Calculated properties

rev-vdW-DF2 predicts that the CH₃C(CH₃)C(CH₃)CH₃/Ru(10-15) adsorption system has a shortest interfacial C–Ru bond, adsorbate C to surface Ru of 2.21 angstrom and a longest carbon-carbon bond length in the adsorbate of 1.52 angstrom. HISS predicts that substitutional tungsten (W_Ga) near the interface in an amorphous HfO₂-on-InGa₃Zn₂O₈ stack, both layers amorphous (1.5 angstroms inside the InGa₃Zn₂O₈ (amorphous) from interface 1) (remark: one site in one model; shallow levels aren't counted; includes a wider rearrangement of the stack) has an equilibrium charge state for E_F = E_VBM of a-InGa₃Zn₂O₈ of 3 e and a stable charge q with the Fermi energy at the amorphous InGa₃Zn₂O₈ conduction-band edge of 2 e. dielectric-dependent range-separated hybrid r2SCAN predicts that Te adatom on a freestanding 2H-MoTe₂ monolayer (remark: the defect holds the carrier little better than the perfect sheet does; a charge is only barely stable; such values missed their lab check) has a (0/1-) level relative to the valence band maximum of 1.77 eV, a (0/1-) level's depth below the conduction band minimum of 0.14 eV and a (0/-1) transition level referenced to vacuum of -3.63 eV. HSE predicts that interstitial H near the interface of amorphous HfO2 on amorphous InGaZn4O7 (0.5 Å into the amorphous InGaZn4O7 from interface 2, bonded to 1 O at charge +1, bonded to 2 Zn at charge -1, Fermi level at the VBM of amorphous InGaZn4O7, against H2 molecules) (remark: one site in one model; not checked against measurements) has a defect formation energy in charge state +1 of -3.47 eV. CCSD(T)//ωB97X-D3(BJ) predicts that Cl⁻ formation from gaseous MoHCl₂ by electron-induced ion-pair dissociation, leaving a rearranged MoHCl⁺ fragment (remark: not checked against measurements) has an E_th (thermochemical, 0 K) of 8.49 eV. ωB97X-D3(BJ) gives gaseous MoO2ClI⁺ (doublet, cation of: chloroiododioxomolybdenum) a largest I–Mo–O bond angle of 105 deg and a θ(O–Mo–O) of 107 deg. rev-vdW-DF2 predicts that H₂O adsorbed on the bare (111) facet of Rh (associative (non-dissociative) adsorption at 1.01 nm⁻²) has a closest bonding distance of adsorbate O to surface Rh of 2.27 angstrom. detailed balance with unit sticking on rev-vdW-DF2 gives CH₂NH on the Si-terminated PtSi(011) surface (axes b < a < c) (remark: this method missed its lab check on binding energies) a log10(k_d/s⁻¹) for desorption at 200 °C of -3.4, a log10(k_d/s⁻¹) for desorption at 300 °C of 0.2 and a log10(k_d/s⁻¹) for desorption at 400 °C of 2.7. r2SCAN+rVV10 gives the reaction O-H* + O-SiH2I* → (O)2SiH2* + HI (later ligand exchange; following O-H* + SiH2I2 → O-SiH2I* + HI; the grafted Si is bonded to one O of the surface) on OH-terminated α-Al₂O₃(0001) with a bridging-OH coverage of 15.3 per nm² (periodic surface cell, 1.37 nm²) (remark: other bonds change too) a change in zero-point energy on reaction to the separated products of -0.18 eV. PBE0-D3(BJ)//ωB97X-D3(BJ) predicts that CHFBrI → CHBrI + F (gas phase) (remark: not checked against measurements) has a BDE at 0 K of 4.40 eV. transition-state theory on rev-vdW-DF2//r2SCAN+rVV10 gives the reaction [C5H7O2]* + Zr(NMe2)4 → NMe2* + [C5H7O2]Zr(NMe2)3* (Zr(NMe2)4 = tetrakis(dimethylamido)zirconium) at a full inhibitor layer of acetylacetone (enol) (bound by Hacac → C5H7O2* + ½ H2; 3.4 per nm²) on bare (100) face of TiN (at a gas pressure of 10 Pa, in a 1.78 nm² simulation cell) (remark: not checked against measurements; from a constrained structure, not a true saddle; its electronic state is in doubt; the final products' energy is unknown; with estimated vibrations) a log10 of net reaction events per site per second at 150 °C, disregarding competing reactions of -51.1, a log10 of net reaction events per site per second at 250 °C, disregarding competing reactions of -42.8 and a log10 of net reaction events per site per second at 350 °C, disregarding competing reactions of -37.1. ωB97M(2)//PBE0-D3(BJ) gives the gas-phase reaction MgF → Mg + F (remark: not checked against measurements) a bond-breaking enthalpy at 298 K of 428.8 kJ mol⁻¹.